DFT results

formula  symmetry  case  method  remark  result
rutile GeO2  P42/mnm  N on O's site next to a vacancy of O, charge +2, spin 1/2, about C2v symmetry, nucleus: Ge with 4 O at 1.76 to 1.88 Å and 1 N at 1.86 Å, 1.86 Å from the atom with the most spin, mean of 2 alike  DD-PBE0 on HSE06 geometries  -  quadrupole coupling eQVzz/h of ⁷³Ge 44.4 MHz; net spin on the atom (in its Voronoi cell) -0.011 electrons
Si  Fd-3m  Sn on Si's site at the 30° Shockley partial, Burgers vector 1/6⟨112⟩, line along ⟨110⟩, glide plane (111), core structure: glide set, with its core atoms paired along the line, one defect per 15.4 Å of line  dielectric-dependent r2SCAN hybrid on r2SCAN geometries  the same calculation in r2SCAN missed its lab check  binding energy to the dislocation (positive if they attract, charge 0) 0.33 eV
non-crystalline In–Ga–Zn oxide with [In]:[Ga]:[Zn] = 2:1:3  -  O atom (bonded to 3 In and 1 Ga; to 2 In and 1 Ga without the defect; 3.36 Å from the defect) at interstitial H (charge -1; as a hydroxyl; nearest metals Zn at 2.4 Å, Zn at 2.5 Å, In at 2.6 Å, In at 2.6 Å and In at 2.7 Å)  r2SCAN  not checked against measurements; a learned potential made the glass; metals trap two of the electrons, and in HSE06 such forms are almost never as stable as charge +1; includes a lasting rearrangement of the glass; without the cell's charged background, about 0.2 eV higher per unit of positive charge; with the core hole its sign may differ  initial-state O 1s binding-energy shift (relative to its element's mean in the defect-free film) 0.44 eV; initial-state O 1s binding-energy shift (relative to the same atom without the defect) 0.21 eV
amorphous InGaZnO4 (cooled at 270 K/ps)  -  Zn atom (bonded to 4 O; 2.78 Å from the defect) at an O vacancy (charge +2; the missing O was bonded to 2 In and 1 Zn; nearest metals Zn at 2.0 Å, In at 2.5 Å, In at 2.6 Å, Zn at 2.8 Å and Zn at 3.0 Å)  r2SCAN  such values missed their lab check; a learned potential made the glass; includes a lasting rearrangement of the glass  quadrupole coupling C_Q of ⁶⁷Zn 25.8 MHz; field-gradient asymmetry η 0.85
C  Fd-3m  Os on C's site, net spin 0 μB at charge 0 and 1 μB at charge -1  HSE06  such barriers missed their lab check, and real ones can be far lower  classical capture barrier from the configuration-coordinate curves (electron capture at charge 0) 0.00 eV; Marcus capture barrier (electron capture at charge 0) 0.00 eV
EtCOOH adsorbed on bare NiSi(010), in the setting Pnma, whose b is the shortest axis  -  undissociated, 0.89 molecules/nm²  r2SCAN+rVV10  the thin slab distorts; the surface is metastable, as it has a lower form; at best metastable, as a reacted form is lower in r2SCAN+rVV10; a bond of the surface opens  shortest bond from adsorbate O to surface Ni 2.08 Å; shortest bond from adsorbate C to surface Si 2.01 Å; shortest bond from adsorbate O to surface Si 1.70 Å; largest change in C-O bond length on adsorption 0.190 Å; largest change in C-C bond length on adsorption 0.014 Å
180° domain boundary on (10-10) in wurtzite Zn₀.₇₅₀Be₀.₂₅₀O  -  IDB* boundary (zigzag), random-alloy model with 216 sites, one configuration only  PBEsol on r2SCAN+rVV10 geometries  not checked against measurements  wall energy 163 mJ/m²; mean barrier for the wall to move one step, held flat 278 mJ/m²
gaseous HfCl4(NH3)  -  name: amminetetrachlorohafnium  ωB97X-D3(BJ)  -  shortest Hf-Cl distance (center to ligand) 2.342 Å; longest Hf-Cl distance (center to ligand) 2.354 Å; Hf-N distance 2.394 Å; smallest Cl-Hf-Cl angle 99 degrees; largest Cl-Hf-Cl angle 118 degrees; smallest Cl-Hf-N angle 81 degrees
gaseous Li(iPr-fmd)  -  iPr-fmd: N,N'-diisopropylformamidinato  PBE0-D3(BJ)  -  dipole moment 2.40 D; HOMO energy -5.14 eV; calculated HOMO-LUMO gap 4.55 eV; zero-point energy 567.7 kJ/mol; standard entropy at 298 K 443 J/(mol K); harmonic wavenumber of the strongest infrared band 1623 cm-1
gas-phase reaction WF6 + cyclo[NHSiH2NHSiH2] → W(cyclo[NSiH2NHSiH2])F5 + HF  -  second reactant: a molecular model of a silazane ring of two Si; surface modeled: silicon nitride  transition-state theory with Eckart tunneling on ωB97M-V//ωB97X-D3(BJ)  not checked against measurements; a structure keeps a stray imaginary mode  log10 of the rate constant in cm³ molecule⁻¹ s⁻¹ (100 °C, high-pressure limit) -26.5; log10 of the rate constant in cm³ molecule⁻¹ s⁻¹ (200 °C, high-pressure limit) -24.0; log10 of the rate constant in cm³ molecule⁻¹ s⁻¹ (300 °C, high-pressure limit) -22.4; log10 of the rate constant in cm³ molecule⁻¹ s⁻¹ (400 °C, high-pressure limit) -21.2
bare Cu(111)  -  reaction C2F3O2* → CF3* + CO2 at a full inhibitor layer of CF3COOH (bound by CF3COOH → C2O2F3* + ½ H2; 6.1 per nm²), 1.48 nm² cell  transition-state theory on r2SCAN+rVV10  this method missed its lab check on layers' densities and losses; faster ways of decomposing weren't searched; other bonds change too; with estimated vibrations  log10 of the net rate per site in s⁻¹, ignoring competing reactions (150 °C) -18.1; log10 of the net rate per site in s⁻¹, ignoring competing reactions (250 °C) -12.1; log10 of the net rate per site in s⁻¹, ignoring competing reactions (350 °C) -8.0; log10 of the net rate per site in s⁻¹, ignoring competing reactions (450 °C) -5.1
perovskite CaTiO3 with 1 Ca for Ti and 1 O vacancy in 8 formula units  -  lowest arrangement found, stress-free, space group P1, pseudocubic axes a ≤ b ≤ c, single domain at 0 K and fixed strain  LDA  the same calculation in r2SCAN+rVV10 missed its lab check; the cell is polar, so this may be a frozen ferroelectric's response; r2SCAN+rVV10 overestimates undoped CaTiO3's permittivity  mean static permittivity 68.2; static permittivity along a 47.0; static permittivity along b 93.2; static permittivity along c 64.2
4H-SiC  -  rhenium substituting for silicon (Re_{Si}), at the h site of Si, total magnetic moment 1 μ_B for q = 0 and 0 μ_B for q = -1  HSE06  such values missed their lab check  relaxation energy (charge 0, from the geometry of charge -1) 0.24 eV; Huang Rhys factor (charge 0, from the geometry of charge -1) 4.5; effective phonon energy (charge 0, along the 0/-1 configuration coordinate) 40 meV; relaxation energy (charge -1, from the geometry of charge 0) 0.22 eV; Huang Rhys factor (charge -1, from the geometry of charge 0) 4.3; effective phonon energy (charge -1, along the 0/-1 configuration coordinate) 39 meV
amorphous Ta₂O₅ with 4.7 OH/nm²  -  reaction Ru(tmm)(CO)3 → Ru(tmm)(CO)2* + CO (Ru(tmm)(CO)3 = tricarbonyl(trimethylenemethane)ruthenium), 1.27 nm² surface unit cell, gas-phase pressure of 10 Pa  transition-state theory on optB88-vdW//r2SCAN+rVV10  not checked against measurements; one patch of a glass that a learned potential made; the slab has a lower form  Arrhenius activation energy of desorption of the gaseous product (250 °C) 0.22 eV; log10 of the rate constant of desorption of the gaseous product in s⁻¹ (250 °C) 12.2
surface reaction CH₃O(ads) → CH₃(ads) + O(ads) on the Mo/N-terminated (001) plane of β-Mo₂N  -  -  harmonic transition-state theory on RPBE//rev-vdW-DF2  -  log10 of the forward rate constant in s⁻¹ (200 °C) -2.9; log10 of the forward rate constant in s⁻¹ (300 °C) -0.1; log10 of the forward rate constant in s⁻¹ (400 °C) 1.8; log10 of the backward rate constant in s⁻¹ (300 °C, per site at unit coverages) -4.1
an O vacancy in a stack of monoclinic HfO2(010) between TiN(001) electrodes  -  2.0 Å from the electrode's outer plane at interface 1, at a site bonded to 3 Hf + 1 Ti, 9.4×10¹³ per cm²  HSE06  one site in one model; only its sign was checked against measurements  shift of the electron barrier (positive if the effective work function rises) -0.08 eV
amorphous Ga-Zn oxide (Ga:Zn = 1:1)  -  O atom (bonded to 3 Ga and 1 Zn at 1.89 to 2.01 Å), defect-free, quenched sample 2  LAK on r2SCAN geometries  such values missed their lab check; a learned potential made the glass  quadrupole coupling C_Q of ¹⁷O 2.70 MHz
the reaction CHCHC* → CHC* + CH* on Co/Si-terminated CoSi(100) precovered with 16.2 Si per nm²  -  1.17 nm² cell  r2SCAN+rVV10//rev-vdW-DF2  not checked against measurements; the surface itself rearranges; the layer rearranges into a lower form than its reference; the layer is metastable; the slab's lower magnetic state isn't used  reaction energy (each species adsorbed separately) -0.87 eV
amorphous oxide of In and Ga in the atomic ratio 2:1  -  O atom (bonded to 2 In and 1 Ga; 3.47 Å from the defect) at interstitial H (charge +1; as a hydroxyl; nearest metals Ga at 2.3 Å, Ga at 2.5 Å, In at 2.7 Å, In at 3.1 Å and In at 3.3 Å)  HSE06 on r2SCAN geometries  such values missed their lab check; a learned potential made the glass; includes a lasting rearrangement of the glass  quadrupole coupling C_Q of ¹⁷O 5.71 MHz
gaseous GaBr  -  name: gallium monobromide  ωB97M-V without VV10//ωB97X-D3(BJ)  -  dipole moment 2.66 D
decomposition Al(C₂H₅)I₂* → Al(C₂H₅)I* + I* over Al-terminated γ-TiAl(110)  -  -  harmonic transition-state theory on optB88-vdW//rev-vdW-DF2  the same calculation in rev-vdW-DF2 missed its lab check on barriers  log10 of the forward rate constant in s⁻¹ (200 °C) 11.9; log10 of the forward rate constant in s⁻¹ (300 °C) 11.9; log10 of the forward rate constant in s⁻¹ (400 °C) 12.0; log10 of the backward rate constant in s⁻¹ (300 °C, per site at unit coverages) 11.6; log10 of the reaction probability per collision from the gas (300 °C) 0.0
substitutional Sn at a site 2.3 Å below the Pd(111) surface  -  -  rev-vdW-DF2  -  height of Sn above the clean surface's top atoms -2.16 Å; displacement of Sn from the lattice site 0.10 Å; distance from Sn to the nearest Pd 2.75 Å; Bader charge of Sn 0.97 e; largest displacement of a host atom 0.08 Å
bare rutile-phase TiO₂(110) slab  -  etch step PF3(g) → F (on 1 Ti) + PF2 (on 1 O and 1 Ti) (PF3 breaking its P-F bond), cell area 1.15 nm²  transition-state theory on rev-vdW-DF2//r2SCAN+rVV10  not checked against measurements; sensitive to the slab's thickness  log10 of the rate of crossing the barrier in s⁻¹ (from the gas at 1 Torr, per free site, 25 °C) -5.3; log10 of the rate of crossing the barrier in s⁻¹ (from the gas at 1 Torr, per free site, 250 °C) -2.5; log10 of the rate of crossing the barrier in s⁻¹ (from the gas at 1 Torr, per free site, 600 °C) -0.8; log10 of the rate constant of crossing the barrier in s⁻¹ (from the adsorbed state, 25 °C) -1.3; log10 of the rate constant of crossing the barrier in s⁻¹ (from the adsorbed state, 250 °C) 4.5; log10 of the rate constant of crossing the barrier in s⁻¹ (from the adsorbed state, 600 °C) 7.6
CoSi₂  Fm-3m, no. 225  gold diffusing by the vacancy mechanism, substitutional on the Si site, paired with V_Si  optB86b-vdW on r2SCAN geometries  not checked against measurements; the host rearranges differently round the pair and the lone vacancy  solute-vacancy binding energy (positive if they attract) 0.78 eV